First-principles data

1. IrSn$_{4}$, (100)-cut slab, thickness ≈ 13 Å: DFT (r2SCAN) workfunction 4.31 eV
2. tetragonal NaCuC$_{2}$ (110) (space group #123), thickness t = 10.5 Å: r2SCAN+rVV10 (remark: doubtful: it includes the strain energy of another functional's geometry) specific surface energy 0.31 J m⁻²
3. monoclinic ordered Sn$_{0.4}$Si$_{0.2}$Ge$_{0.4}$ (space group #8): r2SCAN+rVV10 N(E) within ~0.4 eV of E$_{F}$ 0.061 states/eV per atom
4. Pd7Cu5 (space group C2/m), (100) surface, 7.2 Å film: hybrid DFT (HSE06) (remark: doubtful: it includes the strain energy of another functional's geometry) specific surface energy 1.50 J m⁻²
5. β-Mn-type Mo$_{3}$Al$_{2}$C: OFR2 N(E) within ~0.4 eV of E$_{F}$ 0.656 states/eV per atom
6. trigonal Cd$_{2}$OS (space group #156), point defect $\mathrm{V_{O}}$[0], 36-atom supercell, referenced to the pure elements: hybrid DFT (HSE06) (remark: doubtful: it includes the strain energy of another functional's geometry) E$_{f}$ 2.48 eV
7. V5Mo (space group P-3m1): DFT (r2SCAN) a 4.253 Å, lattice parameter c 5.214 Å
8. hexagonal Rb$_{2}$NaAs (space group #194), point defect $\mathrm{Te_{As}}$, site fraction 1/8: DFT (PBEsol) (remark: doubtful) total magnetic moment per cell 0.250 μB, largest atomic spin magnetic moment 0.010 μB